[HSE06] Be2 Cd1 Se3 (space group Cc): highest phonon frequency at q = 0 for the cell used in the calculation = 516.8 1/cm
[optB88-vdW] Hg1 In2 Te4 (space group P-42m): highest phonon frequency at q = 0 for the cell used in the calculation = 163.2 1/cm
[HSE06] Cs2MgPbS4 (space group I-42m): highest phonon frequency at q = 0 for the cell used in the calculation = 333.6 1/cm
[BLYP] As1 Lu1 O6 Sr2 (space group Fm-3m): highest phonon frequency at q = 0 for the cell used in the calculation = 735.0 1/cm, Hill-averaged Poisson ratio = 0.261, polycrystalline P-wave velocity = 6.099 km/s, transverse sound velocity v_t of the polycrystalline aggregate = 3.471 km/s, θ_D from elastic constants = 482.9 K